Calculations on Pb15Nb2S3 (P-6m2) with r2SCAN+rVV10 yield an atomic volume of 27 A^3/atom.

With r2SCAN+rVV10, we obtain for Cd4Ag2PtRh (P4/mmm) a shear elastic modulus of 39.5 GPa and a Young's modulus of 107 GPa.

Calculations on Mn2YP2 (I4/mmm) with a learned potential, which relaxed it where DFT didn't yield an average atomic volume at the MLIP-relaxed geometry of 14.44 A^3/atom, a MLFF formation energy at the MLFF-optimized geometry of -0.942 eV per atom and an energy above the hull after geometry optimization with a machine-learning force field alone of 120 meV atom⁻¹.

With r2SCAN+U+rVV10, we obtain for V2F5 (C2/c) a formation energy of -3.1 eV per atom.